{"formula": "interfacial W in the Ru(0001)/Ti(0001) coincidence cell", "case": "1.01 nm² of interface per solute atom, supercell with 16:13 surface cells, rotation angle 13.9°, in-plane strains in Ti of 2.2% and 2.2%", "xc": "DFT-PBEsol", "remark": "the same calculation in r2SCAN missed its lab check; an idealized interface, with no sites tried inside the Ti; the conductor would break within itself first", "change in ideal work of separation per segregant atom, Rice-Wang thermodynamic model, segregant on the Ti fracture surface (negative if embrittling) [eV]": 2.75}
{"formula": "wurtzite AlN", "sg": "P63mc", "case": "N vacancy next to B incorporated on the Al sublattice, q = +1", "xc": "DFT (r2SCAN)", "remark": "such values missed their lab check", "initial-state N 1s core-level binding-energy shift relative to the perfect crystal (single atom 2.0 Å from the defect center, lower value of the 2 inequivalent sites at that distance) [eV]": 1.30, "nitrogen 1s initial-state chemical shift in binding energy, referenced to the perfect lattice and averaged over the 2 atoms in the higher-valued of 2 distinct sets lying 2.0 Å from the centre of the defect [eV]": 1.38, "initial-state N 1s core-level binding energy shift relative to the pristine crystal for an atom 2.9 Å from the defect center [eV]": 0.48, "initial-state E_B(defective) − E_B(pristine) for N 1s, averaged over 3 atoms 3.3 Å from the defect center [eV]": 0.55}
{"formula": "clean W(110) + 14.2 H/nm²", "case": "recoil ejection of W from the surface, kick along the outward normal to the W atom, which has 10 W-W and 3 W-H bonds to the surface and lies 1.10 Å below the highest atom, 0.85 nm² cell at 0 K, one trajectory after a recoil of 11.39 eV", "xc": "r2SCAN molecular dynamics", "E_kin,⊥ of the W atom at 170.9 fs [eV]": 0.96, "E_kin,⊥ of the W atom at 227.29 fs [eV]": 0.59, "E_kin,⊥ of the W atom at 296.69 fs [eV]": 0.43}
{"formula": "Ge(111), H-capped at every top Ge atom, with I in place of 7.2 H per nm²", "case": "reaction H(surface) + HI(g) → I(surface) + H2(g), cell area 1.25 nm²", "xc": "RPA@PBEsol//r2SCAN+rVV10", "remark": "r2SCAN+rVV10 missed its lab check on metals", "mean ΔE_rxn from zero up to this coverage [eV]": -0.88}
{"formula": "isolated slab of 4 cation layers cleaved from bulk rutile TiO2 (P42/mnm) along the (110) plane", "case": "bare slab subjected to a biaxial strain of +2%", "xc": "HSE06 on r2SCAN+rVV10 geometries", "remark": "not checked against measurements; these methods wrongly put other TiO2 phases below rutile", "energy relative to the bulk rutile (P42/mnm) phase without strain [meV per cation]": 208.4, "energy of the equally strained crystal that it was cut from relative to the bulk rutile (P42/mnm) phase without strain [meV per cation]": 56.5}
{"formula": "otherwise H-covered Si0.5Ge0.5(001)-2×1", "case": "reaction Ge2H6(g) → GeH3* + GeH3* (dissociative adsorption) at the two atoms of one dimer (bare Si and bare Si), 2.46 nm² cell", "xc": "r2SCAN+rVV10", "remark": "one random arrangement of the alloy", "R_Ge–Si (product, shorter of two bonds formed) [Å]": 2.37, "Ge–Si bond distance in the final state (FS) for the longer of the two new bonds [Å]": 2.37}
{"formula": "B-segregated Ru(0001)/3C-SiC(111) coincidence interface, Si-terminated", "case": "0.76 nm² of interface per solute atom, surface cell ratio 4:3, relative rotation 30°, residual SiC strain 1.4% / 1.4%", "xc": "DFT (r2SCAN)", "remark": "not checked against measurements; an idealized interface, with no sites tried inside the SiC; a lower, rearranged form isn't counted; includes a transfer of charge that parted faces wouldn't have", "surface segregation energy of an interstitial solute from bulk Ru onto the SiC fracture surface (< 0 when bound) [eV]": -1.56}
{"formula": "t-phase HfO2 (P42/nmc) with 12.5% Bi (cation-site basis) and 3.12% compensating O vacancies (O-site basis)", "case": "σ = 0, single SQS configuration, Hf28Bi4O62", "xc": "DFT-PBEsol", "remark": "the same calculation in r2SCAN+rVV10 missed its lab check; the tetragonal cell is distorted, and is tetragonal only on average", "mean static relative permittivity at constant strain": 35.4, "smallest principal value of ε_r^S (static)": 25.2, "intermediate principal clamped static permittivity ε^S": 33.5, "largest principal static dielectric constant at fixed strain": 47.6}
{"formula": "zinc-blende GaP", "sg": "F-43m", "case": "As on P's site, neutral, 1e20 defects/cm³, 300 K, relaxation-time approximation", "xc": "PBEsol (partly with r2SCAN force constants) + T-matrix and Boltzmann transport", "remark": "the same calculation in r2SCAN missed its lab check", "vibrational frequency below which modes carry 50% of the phonon heat flux [THz]": 1.8, "phonon mean free path at 50% cumulative thermal conductivity [nm]": 570}
{"formula": "B + Xe system (two neutral atoms in free space)", "case": "lowest electronic state found, classical scattering, repulsive part of the potential, vs. center-of-mass energy", "xc": "scalar-relativistic r2SCAN", "remark": "not checked against measurements", "σ_MT(E = 100 eV) [Å²]": 3.10, "σ_MT(E = 300 eV) [Å²]": 1.64, "σ_MT(E = 1000 eV) [Å²]": 0.736, "σ_MT(E = 3000 eV) [Å²]": 0.306}
{"formula": "clean ruthenium (0001) surface", "case": "reaction MoO2Cl2 → MoO2Cl* + Cl* at a full inhibitor layer of acetic acid (bound by AcOH → C2H3O2* + ½ H2; 7.6 per nm²), supercell area of 1.57 nm²", "xc": "rev-vdW-DF2//r2SCAN+rVV10", "remark": "not checked against measurements; the adsorbed precursor is ionized, so this holds only at about one per cell; the inhibitors move aside, over an unknown barrier", "barrier height measured from the adsorbed state [eV]": 1.65}
{"formula": "CH3C adlayer on Si-terminated NiSi2(111)", "case": "A = 1.15 nm²", "xc": "RPBE//rev-vdW-DF2", "remark": "not checked against measurements; lies above a mixture of thinner and denser layers in rev-vdW-DF2", "ΔE_f per adsorbate at 1.7 nm^-2 vs. CH4(g) and H2(g), mean [eV]": 3.08, "ΔE_f per adsorbate at 2.6 nm^-2 vs. CH4(g) and H2(g), mean [eV]": 3.05}
{"formula": "substrate-free 1L 1T-PtSe2 containing an intralayer Ni interstitial", "xc": "r2SCAN+rVV10", "remark": "the same atoms are lower as another defect; such values missed their lab check", "charge-state transition level (0/+) referenced to the VBM [eV]": 0.05, "charge-state transition level (0/+) under the CBM [eV]": 1.53, "vacuum-referenced (+1/0) charge transition level [eV]": -5.90}
{"formula": "gaseous PH2(iPr)⁺", "case": "doublet, cation of: isopropylphosphine", "xc": "ωB97X-D3(BJ)", "zero point energy (ZPE) [eV]": 3.042}
{"formula": "WCl5 on fluorinated monoclinic HfO2(-111) with 18.3 F/nm²", "case": "undissociated, 0.76 molecules/nm²", "xc": "r2SCAN+rVV10", "remark": "the surface is metastable, as it has a lower form; a bond of the surface opens", "surface deformation energy [eV]": 1.75, "molecular deformation energy on adsorption [eV]": 1.00, "interaction energy (E_int) of the distorted fragments, adsorbate and surface [eV]": -3.97, "dispersion component of the adsorption energy from the nonlocal correlation functional [eV]": -0.43, "change in zero-point energy upon adsorption [eV]": 0.04, "highest harmonic ν̃ of the adsorbate [cm^-1]": 411}
{"formula": "polar orthorhombic (Pca21) HfO2 with La on 6.25% of the cation sites and compensating vacancies on 1.56% of the O sites", "case": "(001) film at -2% biaxial strain, one quasi-random Hf30La2O63 cell", "xc": "r2SCAN+rVV10", "average effective coordination number of La": 6.4, "average bond length of La [Å]": 2.375, "average effective coordination number of Hf": 6.7, "average bond length of Hf [Å]": 2.115, "average effective coordination number of O": 3.3, "average bond length of O [Å]": 2.118}
{"formula": "step Al(N(CH3)2)Cl2* → AlCl2* + N(CH3)2* on the Al/Sc-terminated Al3Sc(111) surface", "xc": "harmonic transition-state theory on optB88-vdW//rev-vdW-DF2", "remark": "the same calculation in rev-vdW-DF2 missed its lab check on barriers", "log10 of the forward rate coefficient in s⁻¹ at 200 °C": 4.7, "log10 of the forward rate coefficient in s⁻¹ at 300 °C": 6.3, "log10 of the forward rate coefficient in s⁻¹ at 400 °C": 7.4, "log10 of the reverse reaction rate per site in s⁻¹ at unit coverages and 300 °C": 8.7, "common logarithm of the reaction probability per molecule striking the surface from the gas at 300 °C": 0.0}
{"formula": "the gas-phase ligand exchange RhCl3 + AlH(CH3)2 → RhHCl2 + Al(CH3)2Cl", "xc": "ωB97X-D3(BJ)", "remark": "a ground state's spin is unsure", "distance between the Rh and Cl atoms of the reacting bond in the first reactant [Å]": 2.16, "Mayer bond index for the Rh-Cl bond that reacts in the first reactant": 1.09, "q_Hirshfeld(Rh) in the first reactant [e]": 0.47}
{"formula": "isolated slab with 8 metal-atom layers built from bulk ferroelectric Pca21 ZrO2 in the (101) orientation", "case": "[001] polar axis, two-sided HCl adsorption, 1 per side per 37 Å² cell, sides defined by the as-cut polarization", "xc": "r2SCAN+rVV10", "remark": "not checked against measurements; the film left that phase as it relaxed, and what it became depends on the search", "layer-averaged bond length for cation layer 1 (layer 1 at the positive polar face) [Å]": 2.145, "layer-averaged bond length for cation layer 2 (layer 1 at the positive polar face) [Å]": 2.141, "layer-averaged bond length for cation layer 3 (layer 1 at the positive polar face) [Å]": 2.142, "layer-averaged bond length for cation layer 4 (layer 1 at the positive polar face) [Å]": 2.144, "layer-averaged bond length for cation layer 5 (layer 1 at the positive polar face) [Å]": 2.144, "layer-averaged bond length for cation layer 6 (layer 1 at the positive polar face) [Å]": 2.145}
{"formula": "aqueous cleavage of the Sn-O bond of Sn(OH)3-OSn(OH)2CH3 (a cluster model of a tin-oxo resist) by acid hydrolysis with H3O⁺", "case": "3 extra explicit H2O, [etchant] = 1 M, hydrolysis pathway", "xc": "LC-ωPBE-D3(BJ)/SMD//B3LYP-D4", "remark": "this method missed its lab check; the change with temperature is unreliable; the metal has fewer neighbors than in many solids, so may react far more easily than its film; the metal may hold too few waters; ωB97M-V's barriers on metals are below measured ones; forms with a further bridge, which can be much lower, were left out", "log10(k_Eyring/s⁻¹) per bond at 80 °C with 1 mol/L etchant": 4.2, "log10(k_Eyring/s⁻¹) per bond at 160 °C with 1 mol/L etchant": 5.8}
{"formula": "the gas-phase reaction TaF4(OH) → TaF4 + OH", "xc": "ωB97M-V//PBE0-D3(BJ)", "remark": "not checked against measurements", "bond dissociation energy at 298 K (as an enthalpy) [kJ mol⁻¹]": 478.2, "free energy change ΔG for the reaction at 298 K, 1 bar [kJ mol⁻¹]": 433, "free energy change ΔG for the reaction at 500 K, 1 bar [kJ mol⁻¹]": 402, "free energy change ΔG for the reaction at 700 K, 1 bar [kJ mol⁻¹]": 371}
{"formula": "polar orthorhombic (Pca21) ZrO2 with Ca on 3.12% of the cation sites and compensating vacancies on 1.56% of the O sites", "case": "film orientation (001), biaxial strain 0%, one Zr31CaO63 SQS, switching path: uniform, via Pbcm, oxygen through the cation planes", "xc": "DFT (LDA)", "remark": "not checked against measurements", "polarisation switching barrier [meV per formula unit]": 136.0, "end-point energy difference of the switching path (final minus initial) at fixed dopant arrangement [meV per formula unit]": -0.1, "switched charge density along c divided by two (P_s) [μC cm⁻²]": 65.4}
{"formula": "bond scission in CH2N* yielding HCN* + H* on hexagonal MoSi2(10-11) terminated by Si atoms", "xc": "rev-vdW-DF2", "breaking C-H bond distance at the TS [Å]": 1.48, "magnitude of the imaginary vibrational wavenumber at the saddle point, slab kept rigid [cm^-1]": 776, "q_ads(TS), net Bader charge [e]": -2.12, "ΔE_ZPE‡ for the forward reaction [eV]": -0.15}
{"formula": "amorphous In-Zn oxide (In:Zn = 1:3)", "case": "O atom (bonded to 4 Zn; 2.70 Å from the defect) at interstitial H (charge -1; as H on metal; nearest metals Zn at 1.7 Å, Zn at 1.7 Å, Zn at 2.9 Å, In at 2.9 Å and Zn at 3.1 Å)", "xc": "HSE06 on r2SCAN geometries", "remark": "such values missed their lab check; a learned potential made the glass; usually not the lowest form at this charge", "¹⁷O quadrupolar coupling constant C_Q [MHz]": 3.46}